DFT results

r2SCAN-L gives Mo2VNb3Si4 (Amm2) (remark: doubtful: it includes the strain energy of another functional's geometry) an energy of mixing from Nb2MoSi2 and V2MoSi2 in the P4/mbm structure of 12.82 meV/atom.